Simulation summary

KNbSe2 (P63/mmc)
functional: r2SCAN+rVV10
mass density: 5.33 g/cm^3
energy relative to competing phases: 7 meV/atom
atomisation energy per atom: 4.47 eV atom⁻¹

NdIr2PtB2 (Cmmm)
functional: r2SCAN+rVV10
average volume per atom: 14 Å³/atom